Within r2SCAN+rVV10, a freestanding Hf0.5Zr0.5O2 membrane with (101) faces and 8 cation layers, derived from the polar oIII polymorph (Pca2_1) (polar axis [001], Hf planes alternating with Zr planes, adsorbed F⁻ (positive face) and F on O sites (negative face), each at a coverage of 2 per 37 Å²) (remark: not checked against measurements; it may have no barrier to the lower form; only metastable; the k-mesh can miss a band edge) is found to have an E_vac − E_CBM(bulk) at the positive polar face of 1.65 eV and a χ (bulk CBM, P⁻ surface) of 2.79 eV.
a free-standing (011) film of 8 cation layers cut from monoclinic (P21/c) HfO2 (with 1 H2O taken up on each face per 37 Å² cell) was studied in one-shot HSE06 on r2SCAN+rVV10 orbitals and geometries (remark: not checked against measurements; sensitive to the arrangement of H; the k-mesh can miss a band edge), where its electron affinity measured from the bulk EC to the mean of the two surface vacuum levels equals 1.19 eV.
a freestanding rutile-type TiO2 (P42/mnm) nanosheet with (110) faces and a thickness of 3 cation layers (uncovered surfaces) was studied in r2SCAN+rVV10 (remark: not checked against measurements; the k-mesh can miss a band edge), where its electron affinity measured from the bulk EC to the mean of the two surface vacuum levels equals 5.46 eV.
Within one-shot HSE06 on r2SCAN+rVV10 orbitals and geometries, a free-standing (111) slab of monoclinic (P21/c) ZrO2 with 5 cation layers (2 F in place of one O, substitution density 1 per 49 Å² on each surface) (remark: not checked against measurements; the k-mesh can miss a band edge) is found to have an electron affinity measured from the bulk EC to the mean of the two surface vacuum levels of 3.34 eV.